Calculated properties

compound, symmetry, theory, K0 [GPa]
TiSi2C3, P3m1, PBEsol, 200